DFT results

HI* → H* + I* on Si-terminated TaSi<sub>2</sub>(10-12); harmonic transition-state theory on r2SCAN+rVV10//rev-vdW-DF2 (remark: the same calculation in rev-vdW-DF2 missed its lab check on barriers); log10 of the forward rate constant in s⁻¹ (200 °C): 11.9; log10 of the forward rate constant in s⁻¹ (300 °C): 12.0; log10 of the forward rate constant in s⁻¹ (400 °C): 12.0; log10 of the reaction probability per collision from the gas (300 °C): -0.3
the gas-phase reaction Al(N(CH3)2)2(hfac) → Al(CH3NCH2)(hfac) + HN(CH3)2, hfac: hexafluoroacetylacetonate; rev-vdW-DF2//PBE0-D3(BJ) (remark: the same calculation in ωB97M-V missed its lab check on main-group barriers; the saddle lies below the separated products); activation enthalpy at 298 K (one step): 200.5 kJ/mol